Computed values

r2SCAN+SOC run on SrRhGeSi2 (I4mm), Cu substituting for Si, 1 in 10 (remark: doubtful: it includes the strain energy of another functional's geometry) finished: energy of substitution = 0.97 eV